First-principles data

Task: estimate the r2SCAN ΔSCF result for a Ta atom (bonded to 6 O at 1.86 to 2.22 Å; 3.5 Å into the amorphous Ta2O5 from the electrode's outer plane) in a stack of sandwich of non-crystalline Ta2O5 between TiN(001) slabs (oxygen content raised by 5.2 atoms per nm²) (remark: atoms' shifts narrowly missed their lab check; one small model of the interface; the oxide's binding energies are probably too high).
Answer: ΔBE (Ta 4f, Fermi-referenced solid minus vacuum-referenced TaF5 gas) -10.38 eV

Q: What does r2SCAN ΔSCF give for the mean line of the regular Ta atoms inside the electrode in a stack of sandwich of non-crystalline HfO2 between TaN(001) slabs (oxygen content raised by 4.8 atoms per nm²) (remark: one small model of the interface; the stack has a lower, rebuilt form)?
A: The ΔBE (Ta 4f, Fermi-referenced solid minus vacuum-referenced TaF5 gas) is -11.86 eV.